Relaxed structures from a DFT study of interstitial Cl in InAlP2 (P-4m2)

They can include metastable forms and reference structures, such as a clean host or a free molecule. Learned potentials proposed many of the starting structures, and made any amorphous part.

A periodic cell (Al12ClIn12P24, charge -1), relaxed in r2SCAN with forces of up to 0.19 eV/Å left:
49
Lattice="-4.0164 -8.0328 -5.6938 4.0164 -8.0328 5.6938 -8.0328 4.0164 5.6938" pbc="T T T"
Al -5.886 -6.046 -2.804
P -2.041 -12.127 -1.66
P -2.017 -8.092 -1.614
P -2.055 -4.103 -1.574
P -5.986 -8.013 -1.546
P -5.958 -4.112 -1.519
In -8.074 -4.053 -0.113
In -3.978 -8.085 0.005
In -0.03 -8.128 -0.026
In -3.975 -4.053 0.06
P 0.011 -10.287 1.319
P -4.103 -10.214 1.356
P -0.004 -2.038 1.449
P 0.04 -14.153 1.458
P -8.054 -6.057 1.474
P -0.09 -6.1 1.536
P -8.031 -2.047 1.468
P -4.043 -1.972 1.494
P -3.991 -6.083 1.585
Al -2.045 -10.586 2.417
Al -6.039 -10.127 2.722
Al -2.008 -1.849 2.727
Al -10.06 -6.077 2.772
Al -6.046 -6.071 2.783
Al -10.029 -2.07 2.772
Al -6.039 -2.055 2.798
Al 1.785 -10.091 2.907
Al -2.045 -5.933 2.99
Cl -1.876 -8.678 3.359
P -6.062 -12.112 4.019
P -5.94 -8.128 4.003
P -2.07 -3.777 3.977
P -6.06 -0.016 4.027
P 1.844 -8.054 4.135
P -6.053 -4.069 4.092
P -2.1 -6.554 5.284
In -7.975 -8.235 5.47
In -0.111 -4.185 5.525
In -4.001 -4.115 5.641
In -8.049 -0.075 5.639
In -4.055 -0.036 5.602
In -4.111 -7.944 5.78
In -0.052 -7.897 5.794
P -4.063 -2.05 7.162
P -4.289 -5.96 7.396
P 0.169 -5.931 7.384
Al -2.057 -6.049 8.302
Al -6.076 -2.079 8.449
In -4.064 -4.09 11.247

A periodic cell (Al12ClIn12P24, charge -1), relaxed in r2SCAN:
49
Lattice="-4.0164 -8.0328 -5.6938 4.0164 -8.0328 5.6938 -8.0328 4.0164 5.6938" pbc="T T T"
Al -6.085 -6.064 -2.861
Al -2.268 -6.025 -2.762
P -1.997 -12.044 -1.581
P -6.029 -4.099 -1.594
P -2.058 -3.973 -1.567
P -2.055 -8.055 -1.523
P -5.941 -8.009 -1.499
In -3.954 -12.061 0.045
In -8.108 -3.959 0.013
In -3.988 -8.014 0.096
In -3.978 -3.93 0.066
Cl -6.021 -1.943 0.327
P -0.131 -14.065 1.503
P -0.024 -10.011 1.512
P -7.997 -6.025 1.505
P 0.035 -5.985 1.475
P 0.135 -2.01 1.496
P -4.011 -10.046 1.588
P -3.98 -5.971 1.565
P -8.4 -1.99 1.683
P -3.656 -1.976 1.734
Al -6.017 -1.979 2.642
Al -6.054 -10.033 2.806
Al -9.969 -6.016 2.826
Al -6.006 -6.011 2.809
Al -1.951 -5.939 2.79
Al -2.002 -10.017 2.889
Al -1.733 -1.989 2.951
P -6.025 -3.97 4.033
P -6.028 0.003 4.025
P -6.058 -12.039 4.083
P -6.057 -8.022 4.09
P 2.015 -8.018 4.082
P -1.992 -7.889 4.061
P -1.908 -4.005 4.175
In -8.014 -3.986 5.629
In -4.012 -3.989 5.597
In -8.016 0.014 5.598
In -4.024 0.012 5.61
In 0.063 -8.056 5.71
In -8.036 -8.023 5.68
In -4.078 -8.048 5.689
P -4.057 -5.985 7.181
P -0.037 -6.039 7.244
P -4.025 -1.992 7.175
Al -6.048 -6.008 8.49
Al -2.058 -6.002 8.482
Al -6.012 -1.991 8.491
In -4.021 -4.015 11.349

A periodic cell (Al12ClIn12P24, charge +1), relaxed in r2SCAN with forces of up to 0.18 eV/Å left:
49
Lattice="-4.0164 -8.0328 -5.6938 4.0164 -8.0328 5.6938 -8.0328 4.0164 5.6938" pbc="T T T"
Al -6.006 -5.997 -2.872
Cl -2.721 -7.412 -2.488
P -2.083 -12.229 -1.599
P -5.972 -8.036 -1.573
P -1.997 -3.909 -1.556
P -6.037 -4.032 -1.54
P -1.988 -8.804 -1.05
In -8.082 -4.01 -0.027
In -4.025 -4.044 -0.027
In -4.169 -8.202 0.221
P -0.091 -13.864 1.346
P -7.978 -1.933 1.438
P 0.006 -10.057 1.543
P -8.053 -6.021 1.533
P -3.997 -6.049 1.517
P -0.006 -5.994 1.498
P -3.999 -2.037 1.528
P 0.002 -1.996 1.529
P -4.072 -10.207 1.673
Al -10.032 -1.431 2.417
Al -10.051 -6.305 2.792
Al -6.024 -6.022 2.789
Al -1.993 -6.03 2.809
Al -6.009 -1.984 2.806
Al -1.995 -2.025 2.831
Al -6.094 -10.094 2.874
Al -2.003 -10.072 2.851
P -6.074 -12.086 4.143
P 2 -8.051 4.118
P -6.018 -8.022 4.066
P -1.968 -8.034 4.076
P -6.018 -4.007 4.072
P -1.997 -4.035 4.107
P -6.012 0.002 4.101
In -8.075 -7.887 5.502
In -3.977 -7.963 5.577
In -4.005 -4.004 5.639
In -3.999 0.014 5.645
In 0.003 -8.066 5.676
In 3.992 -7.999 5.682
In -0.03 -4.094 5.7
In -7.887 -4 5.743
In -7.995 0.03 5.652
P 0.001 -6.083 7.25
P -4.017 -6.009 7.191
P -4.024 -2.009 7.195
Al -6.005 -5.984 8.508
Al -2.021 -6.033 8.507
Al -6.026 -2.106 8.474

A periodic cell (Al12ClIn12P24, charge +1), relaxed in r2SCAN with forces of up to 0.15 eV/Å left:
49
Lattice="-4.0164 -8.0328 -5.6938 4.0164 -8.0328 5.6938 -8.0328 4.0164 5.6938" pbc="T T T"
Al -6.028 -6.006 -2.895
P -2.007 -8.093 -1.631
P -6.103 -7.946 -1.593
P -6.034 -4.073 -1.564
P -2.026 -4.076 -1.604
P -2.066 -12.075 -1.544
In -4.059 -8.242 -0.186
In -4.008 -4.129 -0.042
In -0.046 -4.082 -0.039
In -8.034 -4.033 -0.01
In -3.923 -12.105 0.128
P -4.088 -6.273 1.334
P 0.047 -6.152 1.439
P -0.013 -14.118 1.506
P -0.007 -10.11 1.501
P -8.037 -6.03 1.547
P -4.019 -2.107 1.519
P -0.031 -2.081 1.532
P -8.026 -2.022 1.526
P -4.022 -10.062 1.586
Al -1.997 -6.674 2.409
Al -1.989 -10.155 2.832
Al -10.057 -6.079 2.804
Al -5.999 -6.114 2.79
Al -10.049 -2.053 2.79
Al -6.022 -2.049 2.825
Al -2.034 -1.82 2.787
Al -6.033 -10.075 2.874
Al 1.934 -6.057 2.912
Cl -2.764 -4.793 3.349
P -6.019 -12.098 4.126
P -1.99 -8.215 4.143
P -6.015 -8.066 4.133
P 2.007 -8.103 4.113
P -5.959 -4.082 4.085
P -6.046 -0.05 4.131
P -2.024 -3.302 4.663
In -7.998 -4.151 5.565
In -8.037 -8.102 5.65
In 0.03 -8.131 5.67
In -4.017 -8.043 5.666
In -4.06 0.011 5.699
In -8.033 3.946 5.665
In -4.217 -3.884 5.939
P -0.024 -6.127 7.228
P -4.007 -6.04 7.225
P -4.092 -1.885 7.391
Al -6.036 -6.087 8.499
Al -2.016 -6.071 8.543

A periodic cell (Al12ClIn12P24, charge +1), relaxed in r2SCAN with forces of up to 0.19 eV/Å left:
49
Lattice="-4.0164 -8.0328 -5.6938 4.0164 -8.0328 5.6938 -8.0328 4.0164 5.6938" pbc="T T T"
Al -2.372 -10.035 -2.889
Al -6.042 -6.019 -2.855
Al -2.082 -6.044 -2.858
P -2.026 -12.013 -1.575
P -2.042 -8.061 -1.586
P -6.015 -4.019 -1.554
P -2.065 -4.026 -1.593
P -6.037 -8.014 -1.541
In -8.093 -3.861 -0.169
In -3.993 -12.037 0.023
In -4.019 -8.05 0.023
In -4.02 -3.988 0.015
In -0.072 -4.036 -0.038
P -8.823 -5.994 0.998
P -0.042 -14.053 1.521
P -0.007 -10.032 1.547
P -3.847 -6.014 1.54
P 0.049 -6.025 1.512
P -0.262 -2.003 1.469
P -3.987 -10.031 1.574
P -8.063 -2.116 1.616
P -4.094 -1.993 1.551
Cl -7.478 -6.493 2.563
Al 1.989 -10.033 2.842
Al -6.058 -2.077 2.842
Al -5.973 -9.953 2.858
Al -1.985 -10.023 2.865
Al -1.889 -6.011 2.873
Al -2.136 -2.004 2.869
Al -5.383 -6.013 3.27
P -6.16 -0.035 4.021
P -6.11 -11.992 4.064
P 1.983 -8.008 4.097
P -1.973 -8.023 4.167
P -1.991 -4 4.17
P -5.9 -3.962 4.28
P -5.829 -8.095 4.356
In -4.147 -0.132 5.48
In -8.02 -8.006 5.684
In 0.03 -8.012 5.703
In 3.96 -8.005 5.657
In -8.039 -4.045 5.667
In -3.908 -3.946 5.836
In -3.846 -8.092 5.879
P -4.018 -6.008 7.282
P -0.011 -6.013 7.259
P -3.97 -1.884 7.286
Al -2.02 -6.002 8.528
Al -6.014 -1.974 8.523

A periodic cell (Al24ClIn24P48, atomic moments summing to 0.5 μB), relaxed in r2SCAN:
97
Lattice="0 8.0328 11.3876 8.0328 -12.0491 0 8.0328 12.0491 0" pbc="T T T"
In 4.008 -4.011 0.014
In 8.027 -4.008 0.013
In 12.067 -4.01 0.029
In 12.046 0.018 0.018
In 16.055 0.013 0.017
In 7.999 8.036 0.022
In 8.005 -7.985 0.056
In 12.069 4.07 0.062
P 3.992 1.964 1.539
P 8.039 1.961 1.534
P 3.994 5.971 1.521
P 8.046 5.965 1.504
P 8.022 -10.016 1.562
P 8.025 -5.986 1.602
P 3.997 -2.016 1.57
P 8.032 -2.015 1.571
P 12.048 -1.989 1.572
P 12.04 2.034 1.563
P 12.033 6.068 1.609
P 8.015 10.055 1.571
Al 6.021 5.441 2.6
Al 6.015 1.747 2.796
Al 6.017 10.309 2.839
Al 6.013 -5.974 2.887
Al 10.051 -6.032 2.878
Al 6.012 -2.071 2.855
Al 10.038 -1.994 2.873
Al 1.996 2.001 2.856
Al 10.031 2 2.858
Al 14.048 2.16 2.851
Al 10.002 6.018 2.884
Al 10.021 10.053 2.874
P 6.017 3.636 4.114
P 6.014 -4.014 4.19
P 10.068 -4.007 4.162
P 6.021 -0.139 4.186
P 1.993 0.006 4.171
P 10.05 0.005 4.174
P 14.055 0.233 4.175
P 2.007 4.011 4.154
P 10.029 4.009 4.156
P 14.052 4.104 4.181
P 9.985 8.046 4.169
Cl 6.082 6.655 4.362
P 6.001 9.252 4.877
In 8.036 -8 5.716
In 8.041 -3.993 5.713
In 4.003 0.011 5.718
In 8.038 0.016 5.72
In 12.057 0.027 5.737
In 4.035 4.015 5.672
In 8.002 4.028 5.672
In 12.033 4.042 5.716
In 12.015 8.05 5.711
In 8.024 12.093 5.737
In 3.906 8.196 5.865
In 8.119 8.221 5.877
P 4.014 6.043 7.229
P 8.024 6.058 7.233
P 8.031 -5.998 7.265
P 8.011 -1.991 7.269
P 4.01 2.029 7.259
P 8.026 2.037 7.255
P 12.036 2.046 7.275
P 12.033 6.047 7.264
P 12.051 10.055 7.268
P 8.03 14.104 7.279
P 3.929 10.172 7.429
P 8.104 10.197 7.436
Al 2.008 6.035 8.55
Al 6.019 6.042 8.538
Al 6.014 -1.98 8.568
Al 9.957 -1.95 8.637
Al 6.018 2.025 8.554
Al 10.024 2.047 8.563
Al 10.024 6.034 8.552
Al 14.046 6.056 8.552
Al 6.013 10.083 8.6
Al 10.108 10.1 8.636
Al 6.013 14.084 8.561
Al 10.041 14.093 8.563
P 6.018 4.034 9.846
P 14.048 4.045 9.846
P 1.982 8.042 9.845
P 6.017 8.038 9.842
P 10.052 8.04 9.846
P 6.018 0.031 9.867
P 9.975 0.058 9.879
P 1.993 4.041 9.867
P 10.044 4.041 9.871
P 14.051 8.057 9.852
P 6.015 12.085 9.876
P 10.105 12.104 9.88
In 3.993 8.001 11.375
In 8.042 8 11.375
In 3.969 12.002 11.365
In 8.069 11.996 11.351

A periodic cell (Al24ClIn24P48, atomic moments summing to 0.5 μB), relaxed in r2SCAN:
97
Lattice="0 8.0328 11.3876 8.0328 -12.0491 0 8.0328 12.0491 0" pbc="T T T"
In 4.042 -0.001 0.023
In 16.048 0.002 0.017
In 4.023 4.004 0
In 8.095 0.001 0.054
In 11.984 -0.009 0.066
P 8.032 -6.04 1.54
P 8.011 2.117 1.462
P 12.061 2.094 1.502
P 4.016 6.008 1.545
P 8.021 6.089 1.531
P 12.065 6.091 1.525
P 8.021 -10.041 1.562
P 4.029 -1.998 1.57
P 8.051 -2.033 1.573
P 12.023 -2.039 1.579
P 4.035 2.007 1.568
P 8.015 10.053 1.564
Al 10.031 2.625 2.575
Al 10.037 -6.173 2.83
Al 6.028 -6.002 2.841
Al 2.01 1.986 2.847
Al 6.022 6.047 2.843
Al 10.046 6.307 2.786
Al 10.036 10.122 2.84
Al 10.032 -2.29 2.851
Al 6.036 -2.014 2.866
Al 6.058 2.038 2.854
Al 14.038 2.041 2.858
Al 6.007 10.04 2.865
P 6.077 0.005 4.144
P 14.02 0.012 4.144
P 6.042 4.038 4.139
P 14.058 4.043 4.142
P 10.052 4.417 4.1
P 10.034 -4.26 4.172
P 6.04 -4.013 4.164
P 2.012 0.024 4.164
P 2.016 3.939 4.167
P 6.013 8.039 4.16
P 10.04 8.193 4.171
Cl 9.896 1.384 4.312
P 10.047 -1.201 4.869
In 8.037 -4.054 5.733
In 4.044 0.002 5.69
In 4.038 4.016 5.699
In 8.071 4.026 5.656
In 12.03 4.043 5.656
In 4.007 8.01 5.722
In 8.027 8.037 5.705
In 12.055 8.043 5.701
In 8.015 12.048 5.693
In 8.027 16.061 5.702
In 12.142 -0.153 5.841
In 7.925 -0.184 5.874
P 4.033 2.008 7.241
P 8.04 1.99 7.207
P 12.02 2.001 7.19
P 8.04 6.017 7.241
P 12.047 6.029 7.242
P 8.017 14.054 7.241
P 8.017 -6.056 7.282
P 4.026 6.004 7.274
P 8.035 10.04 7.257
P 12.044 10.045 7.255
P 7.952 -2.161 7.435
P 4.093 9.914 7.409
Al 6.047 2.017 8.522
Al 10.032 1.988 8.524
Al 10.041 6.022 8.539
Al 10.039 10.054 8.543
Al 5.987 14.066 8.503
Al 10.04 14.068 8.517
Al 5.947 -2.07 8.644
Al 10.046 -2.054 8.599
Al 2.007 6.011 8.555
Al 6.044 6.022 8.552
Al 14.031 6.019 8.562
Al 6.088 9.983 8.634
P 6.043 0.01 9.816
P 10.044 -0.013 9.838
P 2.01 4.01 9.838
P 6.048 4.014 9.827
P 10.042 4.003 9.817
P 14.03 4.003 9.824
P 10.044 8.035 9.833
P 5.993 12.066 9.8
P 10.043 12.077 9.819
P 2.016 7.995 9.887
P 6.082 7.987 9.911
P 13.995 7.984 9.922
In 12.074 12.134 11.336
In 7.997 12.156 11.314
In 8.03 -0.01 11.383
In 8.046 4.007 11.382
In 12.037 4.003 11.383
In 4.039 4.063 11.36
In 8.011 16.111 11.359

A periodic cell (Al12ClIn12P24, atomic moments summing to 0.5 μB), relaxed in r2SCAN with forces of up to 0.19 eV/Å left:
49
Lattice="-4.0164 -8.0328 -5.6938 4.0164 -8.0328 5.6938 -8.0328 4.0164 5.6938" pbc="T T T"
Al -2.037 -6.002 -2.855
P -2.053 -12.027 -1.577
P -2.062 -8.026 -1.58
P -1.995 -4.009 -1.562
Cl -6.262 -6.797 -1.535
P -6.01 -9.312 -0.813
In -7.996 -4.039 -0.009
In -3.981 -4.014 0.003
In -3.959 -8.157 0.088
P 0.006 -13.965 1.48
P 0.025 -9.996 1.515
P -8.036 -6.067 1.535
P -4.046 -6.06 1.497
P -0.021 -6.019 1.522
P -0.025 -1.995 1.541
P -8.048 -2.037 1.569
P -4.038 -2 1.557
P -3.935 -10.113 1.69
Al -2.026 -13.44 2.544
Al -2.041 -6.115 2.783
Al -10.055 -6.015 2.817
Al -6.026 -6.036 2.82
Al -2.038 -2.221 2.789
Al -6.012 -10.077 2.883
Al -1.926 -9.884 2.875
Al 1.914 -6.069 2.924
Al -6.033 -2.025 2.855
P -6.007 -8.03 4.111
P -2.092 -4.194 4.085
P -6.026 -4.036 4.125
P -5.969 -0.012 4.14
P -6.023 -12.07 4.191
P -1.951 -11.758 4.182
P 1.957 -8.067 4.186
P -2.005 -7.972 4.193
In -8.03 -7.959 5.61
In -8.046 -3.988 5.641
In -0.096 -3.908 5.607
In -4.033 -8.063 5.712
In -0.004 -8.003 5.749
In 3.982 -8.006 5.696
In -4.04 -4.064 5.722
In -8.009 0.02 5.669
In -4.118 -0.195 5.871
P -0.044 -5.901 7.152
P -4.002 -6.068 7.279
P -4.104 -2.163 7.427
Al -6.022 -6.021 8.535
Al -1.973 -6.01 8.557

A periodic cell (Al12ClIn12P24, atomic moments summing to 0.5 μB), relaxed in r2SCAN:
49
Lattice="-4.0164 -8.0328 -5.6938 4.0164 -8.0328 5.6938 -8.0328 4.0164 5.6938" pbc="T T T"
Al -6.252 -6.025 -2.834
P -2.139 -11.959 -1.764
P -5.969 -8.016 -1.556
P -6.01 -4.022 -1.572
P -1.883 -8.045 -1.482
P -1.905 -3.998 -1.485
In -7.949 -8.011 0.037
In -3.953 -8.004 -0.005
In -7.986 -3.984 0.035
In -3.98 -4.037 -0.016
P -1.205 -14.051 0.803
Cl -10.682 -2.045 1.41
P -0.042 -10.166 1.508
P -4.022 -10.044 1.519
P 0 -6.022 1.52
P -3.838 -1.995 1.503
P 0.063 -1.882 1.505
P -7.952 -5.997 1.565
P -3.985 -6.019 1.555
P -7.619 -2.001 1.592
Al -2.028 -10.055 2.819
Al -1.982 -6.027 2.842
Al -9.993 -5.914 2.765
Al -1.9 -1.985 2.835
Al -6.008 -10.045 2.852
Al -5.962 -6.023 2.88
Al -5.725 -2.001 2.91
Al -9.408 -2.003 3.13
P 1.86 -8.119 3.931
P -2.023 -8.046 4.109
P -1.987 -4.005 4.11
P -6.019 -12.034 4.17
P -6.007 -8.047 4.159
P -5.942 -4.021 4.179
P -5.938 0.012 4.188
In 3.844 -8.1 5.467
In -8.19 -7.966 5.463
In -3.984 -8.064 5.721
In -0.008 -8.019 5.658
In -3.949 -4.024 5.72
In 0.01 -4.029 5.665
In -7.931 -4.078 5.765
In -7.934 0.06 5.758
P -4.057 -6.045 7.242
P -0.203 -6.025 7.23
P -3.992 -2.004 7.253
Al -6.078 -6.133 8.453
Al -6.04 -2.007 8.482
Al -2.109 -6.023 8.585

A periodic cell (Al12ClIn12P24, charge +1), relaxed in HSE06 with forces of up to 0.19 eV/Å left:
49
Lattice="-4.0164 -8.0328 -5.6938 4.0164 -8.0328 5.6938 -8.0328 4.0164 5.6938" pbc="T T T"
Al -1.999 -10.044 -2.772
Al -6.017 -6.002 -2.848
P -6.048 -3.993 -1.555
P -2.011 -12.04 -1.487
P -6.033 -8 -1.547
P -1.974 -8.009 -1.544
P -2.003 -4.02 -1.542
P -10.041 -4.783 -1.041
In -3.989 -7.936 -0.051
In -4.052 -12.012 0.002
In 0.006 -12.041 0.023
In -8.048 -7.981 -0.031
In -0.003 -8.037 0.047
In -4.013 -3.957 -0.014
In -0.039 -4.048 0.055
In -7.844 -4.166 0.2
In -0.183 -0.176 0.231
P 0.014 -14.079 1.547
P -3.987 -9.951 1.484
P -4.001 -5.957 1.534
P -8.031 -2.014 1.535
P -4.035 -1.96 1.55
P -0.006 -10.05 1.581
P 0.022 -6.042 1.598
P -7.971 -6.131 1.706
P -0.055 -2.144 1.729
Al -6.019 -9.432 2.513
Al -10.027 -2.006 2.849
Al -2.022 -9.995 2.864
Al 2.005 -10.049 2.874
Al -2.007 -6.003 2.851
Al 2.03 -5.987 2.896
Al -5.952 -5.829 2.894
Al -2.081 -2.021 2.923
Al -6.035 -1.945 2.855
P -1.997 -8.003 4.149
P 2.052 -8.03 4.151
P -6.003 -7.752 4.186
P -2.041 -4.025 4.18
P -6.025 -3.881 4.207
P -6.073 0.039 4.183
Cl -6.027 -10.66 4.373
In -3.989 -8.03 5.691
In 0.019 -8.002 5.675
In -4.008 -4.002 5.725
P -4.049 -6.021 7.235
P 0.013 -5.993 7.224
P -4.042 -1.947 7.209
Al -2.019 -6.125 8.418

A periodic cell (Al12ClIn12P24, net moment 1 μB), relaxed in HSE06:
49
Lattice="-4.0164 -8.0328 -5.6938 4.0164 -8.0328 5.6938 -8.0328 4.0164 5.6938" pbc="T T T"
Al -6.023 -5.988 -2.859
Al -1.991 -10.037 -2.803
P -1.973 -7.998 -1.56
P -6.058 -3.977 -1.565
P -2.011 -12.019 -1.478
P -6.056 -7.981 -1.547
P -1.989 -4.006 -1.547
P -10.036 -5.232 -0.799
In -3.995 -7.922 -0.066
In -4.051 -11.993 0.028
In -0.009 -8.018 0.045
In -4.014 -3.951 -0.039
In -0.006 -4.015 0.046
In -7.946 -4.133 0.113
In -0.093 -0.144 0.179
P 0.011 -14.06 1.541
P -3.999 -9.913 1.485
P -3.988 -5.942 1.524
P -8.045 -2.021 1.512
P -4.029 -1.966 1.533
P -0.004 -10.037 1.579
P 0.025 -6.018 1.6
P -7.942 -6.086 1.702
P -0.077 -2.113 1.734
Al -6.027 -9.406 2.582
Al -6.044 -2.051 2.81
Al -10.027 -1.989 2.835
Al -2.027 -9.979 2.854
Al 2.012 -10.028 2.872
Al -2.002 -5.988 2.855
Al -5.937 -5.816 2.894
Al -2.088 -2.014 2.933
P -6.086 -0.123 4.114
P -1.991 -7.989 4.156
P 2.069 -8.01 4.154
P -5.976 -7.692 4.194
P -2.043 -4.015 4.2
P -6.011 -3.909 4.229
Cl -6.087 -10.723 4.266
In -4.088 0.104 5.644
In -7.999 -8.014 5.7
In -3.988 -8.015 5.704
In 0.036 -7.984 5.679
In -3.999 -3.975 5.769
P -0.009 -5.988 7.244
P -4.041 -1.887 7.198
P -4.027 -6.009 7.261
Al -2.023 -6.188 8.502
Al -5.99 -1.951 8.587

A periodic cell (Al12ClIn12P24, charge -1), relaxed in HSE06:
49
Lattice="-4.0164 -8.0328 -5.6938 4.0164 -8.0328 5.6938 -8.0328 4.0164 5.6938" pbc="T T T"
Al -2.033 -9.956 -2.873
Al -2.047 -6.119 -2.872
Al -6.082 -6.023 -2.864
P -2.048 -12.009 -1.581
P -6.005 -8.045 -1.56
P -2.033 -4.065 -1.582
P -5.968 -4.012 -1.595
P -2.036 -8.037 -1.339
In -0.062 -12.031 -0.028
In -7.99 -8.031 0.01
In -7.908 -4.002 -0.013
In -3.996 -4.019 0.004
In -0.04 -4.049 -0.034
In -4.062 -8.022 0.099
In 0.013 -8.028 0.078
P -0.144 -14.008 1.504
Cl -10.07 -4.024 1.493
P -0.128 -2.094 1.523
P -4.048 -10.059 1.578
P -0.009 -10.06 1.55
P -7.915 -6.075 1.569
P -4.014 -5.991 1.597
P -0.001 -6.004 1.564
P -4.034 -2.012 1.555
P -7.941 -1.939 1.578
Al 1.977 -10.085 2.845
Al -2.016 -10.028 2.835
Al 1.99 -5.989 2.846
Al -6.052 -10.071 2.86
Al -5.993 -6.051 2.906
Al -2 -6.01 2.863
Al -6.001 -1.964 2.887
Al -2.046 -2.046 2.856
P -6.027 -12.056 4.11
P -2.025 -8.024 4.137
P 1.901 -8.039 4.064
P -6.026 -8.066 4.185
P -6.049 -4.003 4.168
P -2.047 -4.025 4.189
P -6.007 0.035 4.184
In 3.868 -8.055 5.628
In -4.009 -8.024 5.712
In -0.03 -8.043 5.698
In -4.054 -4.017 5.729
In -0.008 -4.012 5.696
P -0.052 -6.033 7.229
P -4.037 -2.001 7.248
P -4.051 -6.026 7.254
Al -2.039 -6.007 8.539

A periodic cell (Al12ClIn12P24, charge +1), relaxed in DD-RSH-CAM with forces of up to 0.18 eV/Å left:
49
Lattice="-4.0164 -8.0328 -5.6938 4.0164 -8.0328 5.6938 -8.0328 4.0164 5.6938" pbc="T T T"
Al -1.998 -10.043 -2.773
Al -6.017 -6.002 -2.847
P -6.032 -8 -1.553
P -6.049 -3.992 -1.563
P -2.011 -12.038 -1.493
P -1.972 -8.009 -1.55
P -2.003 -4.02 -1.548
P -10.04 -4.785 -1.044
In -3.989 -7.937 -0.051
In 0.005 -12.044 0.023
In -8.048 -7.982 -0.031
In -0.003 -8.039 0.047
In -4.014 -3.956 -0.015
In -0.04 -4.048 0.055
In -7.844 -4.164 0.199
In -0.182 -0.175 0.229
P -3.989 -9.954 1.491
P -4.002 -5.957 1.539
P -8.031 -2.014 1.541
P 0.014 -14.079 1.553
P -0.007 -10.053 1.587
P 0.023 -6.043 1.604
P -4.036 -1.959 1.555
P -7.97 -6.132 1.711
P -0.055 -2.144 1.734
Al -6.019 -9.438 2.52
Al -2.007 -6.003 2.85
Al -10.027 -2.006 2.849
Al -2.022 -9.994 2.865
Al 2.004 -10.049 2.874
Al 2.03 -5.985 2.897
Al -5.952 -5.828 2.895
Al -2.082 -2.02 2.923
Al -6.035 -1.943 2.855
P -1.996 -8.002 4.142
P 2.055 -8.029 4.143
P -6.004 -7.753 4.182
P -2.042 -4.025 4.173
P -6.025 -3.878 4.202
P -6.074 0.043 4.177
Cl -6.026 -10.663 4.376
In -3.988 -8.032 5.69
In 0.022 -8.001 5.673
In -4.007 -4.003 5.725
In -0.037 -3.979 5.695
P -4.051 -6.022 7.239
P 0.014 -5.992 7.229
P -4.042 -1.95 7.216
Al -2.02 -6.121 8.415

A periodic cell (Al12ClIn12P24, net moment 1 μB), relaxed in DD-RSH-CAM:
49
Lattice="-4.0164 -8.0328 -5.6938 4.0164 -8.0328 5.6938 -8.0328 4.0164 5.6938" pbc="T T T"
Al -6.024 -5.988 -2.858
Al -1.99 -10.036 -2.804
P -6.057 -7.98 -1.551
P -1.973 -7.997 -1.566
P -6.059 -3.975 -1.573
P -1.987 -4.006 -1.553
P -2.012 -12.018 -1.484
P -10.037 -5.241 -0.8
In -3.995 -7.923 -0.066
In -4.052 -11.993 0.027
In -0.009 -8.019 0.046
In -4.014 -3.95 -0.041
In -0.004 -4.012 0.046
In -7.948 -4.131 0.11
In -0.091 -0.141 0.177
P 0.011 -14.06 1.548
P -4.002 -9.915 1.493
P -3.988 -5.942 1.529
P -8.046 -2.021 1.517
P -4.028 -1.965 1.537
P -0.005 -10.039 1.584
P 0.026 -6.017 1.605
P -7.941 -6.084 1.707
P -0.078 -2.11 1.739
Al -6.027 -9.412 2.591
Al -6.044 -2.054 2.807
Al -10.027 -1.989 2.836
Al -2.027 -9.977 2.854
Al 2.012 -10.028 2.873
Al -2.001 -5.988 2.854
Al -5.937 -5.814 2.895
Al -2.088 -2.013 2.933
P -1.99 -7.988 4.149
P 2.072 -8.008 4.146
P -6.087 -0.126 4.105
P -5.975 -7.691 4.191
P -2.044 -4.015 4.193
P -6.01 -3.908 4.226
Cl -6.087 -10.726 4.273
In -4.09 0.106 5.643
In -7.999 -8.016 5.699
In -3.987 -8.016 5.703
In 0.038 -7.982 5.678
In -3.997 -3.975 5.77
P -0.01 -5.987 7.249
P -4.039 -1.887 7.205
P -4.028 -6.011 7.266
Al -2.024 -6.189 8.5
Al -5.989 -1.949 8.587

A periodic cell (Al12ClIn12P24, charge -1), relaxed in DD-RSH-CAM:
49
Lattice="-4.0164 -8.0328 -5.6938 4.0164 -8.0328 5.6938 -8.0328 4.0164 5.6938" pbc="T T T"
Al -2.034 -9.952 -2.876
Al -2.048 -6.123 -2.875
Al -6.083 -6.022 -2.863
P -2.048 -12.004 -1.59
P -6.004 -8.045 -1.567
P -2.033 -4.069 -1.591
P -5.969 -4.011 -1.599
P -2.036 -8.037 -1.345
In -0.063 -12.031 -0.03
In -7.989 -8.03 0.01
In -7.91 -4 -0.011
In -3.996 -4.019 0.004
In -0.041 -4.049 -0.036
In -4.064 -8.021 0.1
In 0.013 -8.028 0.078
P -0.145 -14.009 1.51
Cl -10.071 -4.024 1.487
P -0.129 -2.094 1.529
P -4.048 -10.06 1.584
P -0.009 -10.061 1.556
P -7.914 -6.073 1.576
P -4.014 -5.99 1.603
P -0.001 -6.004 1.57
P -4.034 -2.013 1.561
P -7.941 -1.94 1.585
Al 1.977 -10.087 2.847
Al -2.016 -10.028 2.836
Al 1.99 -5.988 2.848
Al -6.053 -10.072 2.86
Al -5.993 -6.052 2.908
Al -1.999 -6.01 2.864
Al -6.001 -1.962 2.888
Al -2.046 -2.047 2.857
P -6.026 -12.056 4.107
P -2.024 -8.024 4.132
P 1.903 -8.039 4.058
P -6.026 -8.068 4.18
P -6.05 -4.003 4.161
P -2.047 -4.025 4.184
P -6.005 0.037 4.179
In 3.87 -8.056 5.629
In -4.009 -8.025 5.713
In -0.028 -8.044 5.698
In -4.055 -4.018 5.729
In -0.006 -4.012 5.695
P -0.052 -6.033 7.234
P -4.053 -6.026 7.26
P -4.038 -2.001 7.254
Al -2.04 -6.006 8.539
